{"compound": "AlMe3 adsorbed on bare amorphous InGaZnO4", "system": "intact molecule, surface coverage 0.86 nm^-2", "method": "rev-vdW-DF2//r2SCAN+rVV10", "remark": "not checked against measurements; one small patch, and a learned potential made the glass; counts from the monomer, though the vapour can be largely dimers; at best metastable, as a reacted form is lower in r2SCAN+rVV10", "adsorption energy (negative if bound) [eV]": -2.03}
{"compound": "hexagonal La2O3", "space_group": "P-3m1", "system": "vacancy of O, on the O site with 6 La neighbours at a mean 2.73 Å, net spin 0 μB at charge 0 and 1 μB at charge -1", "method": "DFT (r2SCAN)", "remark": "one charge is never the lowest (negative U); one charge would lose its carrier to a band; from an extrapolated curve; such barriers missed their lab check, and real ones can be far lower", "classical capture barrier from the configuration-coordinate curves (electron capture at charge 0) [eV]": 0.22, "Marcus capture barrier (electron capture at charge 0) [eV]": 0.23}
{"compound": "gaseous GeHBr2⁺", "system": "cation of: dibromogermyl radical", "method": "ωB97M-V//ωB97X-D3(BJ)", "ground-state spin multiplicity": 1}
{"compound": "an intermediate of the gas-phase ligand exchange MoF5 + AlCl3 → MoClF4 + AlCl2F", "system": "doublet, with both the old and the new bonds", "method": "ωB97X-V", "Al-F distance (bond that the reaction forms) [Å]": 1.78, "Al-F Mayer bond order (bond that the reaction forms)": 0.64}
{"compound": "La-substituted wurtzite Ga0.75Sc0.25N (4.17% cation-site substitution)", "system": "fully relaxed, single Ga34Sc12La2N48 SQS, single domain", "method": "DFT (r2SCAN)", "remark": "not checked against measurements", "piezoelectric constant e33 [C/m²]": 1.55, "piezoelectric constant e31 [C/m²]": -0.50, "piezoelectric constant e15 [C/m²]": -0.31, "piezoelectric constant e31,f of a clamped film [C/m²]": -1.21}
{"compound": "beta-Si3N4", "space_group": "No. 176", "system": "complex formed by an O dopant on a N site and a P dopant on a Si site, charge +1, spin 1/2, on the N site with 3 Si at a mean 1.73 Å, about Cs symmetry, nucleus: Si with 4 N at 1.72 to 1.78 Å, 3.07 Å from the atom with the most spin, mean of 2 alike", "method": "hybrid DFT (HSE06)", "remark": "this charge is never the stable one; the isotropic part lacks core polarization", "principal ²⁹Si hyperfine value (smallest in size) [MHz]": -4.72, "principal ²⁹Si hyperfine value (middle in size) [MHz]": -5.21, "principal ²⁹Si hyperfine value (largest in size) [MHz]": -8.30}
{"compound": "gas-phase reaction GaF3(PMe3) → GaF3 + PMe3", "method": "a collision-limit estimate on ωB97M-V//PBE0-D3(BJ)", "remark": "not checked against measurements", "log10 of an upper bound on the high-pressure rate constant in s⁻¹ (200 °C)": 0.4, "log10 of an upper bound on the high-pressure rate constant in s⁻¹ (300 °C)": 3.4, "log10 of an upper bound on the high-pressure rate constant in s⁻¹ (400 °C)": 5.5}
{"compound": "CH2CNC(a) → CH2C(a) + CN(a) on the nickel (111) surface", "method": "RPBE//rev-vdW-DF2", "remark": "not checked against measurements", "reaction energy (each species adsorbed separately) [eV]": -0.59}